First-principles data

formula	system	theory	remark	reverse barrier [eV]
Si(111) with a full layer of H, one on each top Si atom	etch step (*Si)3SiH + Br2(g) → (*Si)2SiHBr + *SiBr (Br2 breaking the Si-Si back bond), 1.15 nm² surface cell	HSE06-D3(BJ)//r²SCAN+rVV10	r2SCAN+rVV10 missed its lab check on barriers; a ligand bridges two atoms, which the equation doesn't show; a lower path may exist; other bonds change too	0.49